Simulation summary

We ran r2SCAN on an O atom (bonded to 1 In and 2 Ga; 2.82 Å from the defect) at an O vacancy holding one H (charge -1; as H on metal; the missing O was bonded to 1 In, 2 Ga and 1 Zn; nearest metals Ga at 1.9 Å, Ga at 2.2 Å, In at 2.3 Å, Ga at 2.9 Å and Zn at 3.0 Å) in a-InGaZnO₄ at a low density of 4.75 g/cm³ (remark: not checked against measurements; a learned potential made the glass; metals trap two of the electrons, and in HSE06 such forms are almost never as stable as charge +1; without the cell's charged background, about 0.2 eV higher per unit of positive charge; with the core hole its sign may differ) and found that its initial-state O 1s core-level binding energy shift relative to the O average in the defect-free film is -0.28 eV and its O 1s BE shift (initial state only, same atom, defective minus pristine) is -0.23 eV.
When an O atom (bonded to 2 In and 1 Zn; to 2 In and 2 Zn without the defect; 2.80 Å from the defect) at an O vacancy holding one H (charge +1; as H on metal; the missing O was bonded to 3 In and 1 Zn; nearest metals Zn at 1.8 Å, In at 2.2 Å, In at 2.3 Å, In at 2.5 Å and In at 3.6 Å) in amorphous In-Ga-Zn-O (In:Ga:Zn = 5:1:3) is calculated with r2SCAN (remark: not checked against measurements; a learned potential made the glass; without the cell's charged background, about 0.2 eV higher per unit of positive charge; with the core hole its sign may differ), the initial-state O 1s core-level binding energy shift relative to the O average in the defect-free film is -0.26 eV and the O 1s BE shift (initial state only, same atom, defective minus pristine) is -0.03 eV.
When an O atom (bonded to 3 Ga; 2.79 Å from the defect) at an O vacancy holding one H (charge +1; as H on metal; the missing O was bonded to 1 In and 2 Ga; nearest metals Ga at 1.8 Å, In at 2.0 Å, Ga at 2.7 Å, Ga at 3.0 Å and In at 3.2 Å) in a-InGaO (In:Ga = 1:1) is calculated with r2SCAN (remark: not checked against measurements; a learned potential made the glass; without the cell's charged background, about 0.2 eV higher per unit of positive charge; with the core hole its sign may differ), the initial-state O 1s core-level binding energy shift relative to the O average in the defect-free film is -0.13 eV and the O 1s BE shift (initial state only, same atom, defective minus pristine) is 0.03 eV.
We ran r2SCAN on an O atom (bonded to 3 In and 1 Ga; to 1 In, 1 Ga and 1 Zn without the defect; 2.53 Å from the defect) at an O vacancy holding two H (charge 0; as two H on metals; the missing O was bonded to 2 In, 1 Ga and 1 Zn; nearest metals Zn at 1.9 Å, In at 2.2 Å, Ga at 2.3 Å, In at 2.6 Å and Zn at 3.1 Å) in amorphous In-Ga-Zn oxide (In:Ga:Zn = 2:1:2) (remark: not checked against measurements; a learned potential made the glass; includes a lasting rearrangement of the glass; with the core hole its sign may differ) and found that its initial-state O 1s core-level binding energy shift relative to the O average in the defect-free film is -0.24 eV and its O 1s BE shift (initial state only, same atom, defective minus pristine) is 0.10 eV.
We ran r2SCAN on an O atom (neighbours Ga at 1.86 Å (which has 4 O), Ga at 1.88 Å (4 O), Zn at 2.11 Å (4 O); 2.46 Å from the defect) at interstitial H (charge -1; as H on metal; nearest metals Zn at 1.6 Å, Zn at 1.8 Å, Ga at 2.8 Å, Ga at 2.9 Å and Ga at 3.1 Å) in a-GaZnO (Ga:Zn = 1:2) (remark: not checked against measurements; a learned potential made the glass; usually not the lowest form at this charge; without the cell's charged background, about 0.2 eV higher per unit of positive charge; with the core hole its sign may differ) and found that its initial-state O 1s core-level binding energy shift relative to the O average in the defect-free film is -0.18 eV and its O 1s BE shift (initial state only, same atom, defective minus pristine) is -0.57 eV.
When an O atom (bonded to 1 In and 3 Zn; to 1 In and 4 Zn without the defect; 2.80 Å from the defect) at an O vacancy holding one H (charge +1; as H on metal; the missing O was bonded to 2 In and 2 Zn; nearest metals Zn at 1.8 Å, In at 2.2 Å, In at 2.4 Å, Zn at 2.6 Å and Zn at 3.0 Å) in a-InZnO (In:Zn = 1:3) is calculated with r2SCAN (remark: not checked against measurements; a learned potential made the glass; without the cell's charged background, about 0.2 eV higher per unit of positive charge; with the core hole its sign may differ), the initial-state O 1s core-level binding energy shift relative to the O average in the defect-free film is -0.01 eV and the O 1s BE shift (initial state only, same atom, defective minus pristine) is 0.12 eV.
We ran r2SCAN on an O atom (bonded to 3 In; 3.21 Å from the defect) at interstitial H (charge -1; as H on metal; nearest metals In at 1.7 Å, In at 2.1 Å, In at 3.1 Å, In at 3.5 Å and Ga at 4.0 Å) in amorphous In-Ga-Zn-O (In:Ga:Zn = 3:1:1) (remark: not checked against measurements; a learned potential made the glass; usually not the lowest form at this charge; includes a lasting rearrangement of the glass; without the cell's charged background, about 0.2 eV higher per unit of positive charge; with the core hole its sign may differ) and found that its initial-state O 1s core-level binding energy shift relative to the O average in the defect-free film is -0.60 eV and its O 1s BE shift (initial state only, same atom, defective minus pristine) is -0.15 eV.
When an O atom (bonded to 2 In, 1 Ga and 1 Zn; 3.62 Å from the defect) at interstitial H (charge +1; as a hydroxyl; nearest metals Ga at 2.3 Å, Zn at 2.4 Å, Ga at 2.8 Å, In at 3.1 Å and Zn at 3.2 Å) in amorphous In-Ga-Zn-O (In:Ga:Zn = 4:2:3) is calculated with r2SCAN (remark: not checked against measurements; a learned potential made the glass; without the cell's charged background, about 0.2 eV higher per unit of positive charge; with the core hole its sign may differ), the initial-state O 1s core-level binding energy shift relative to the O average in the defect-free film is 0.25 eV and the O 1s BE shift (initial state only, same atom, defective minus pristine) is 0.07 eV.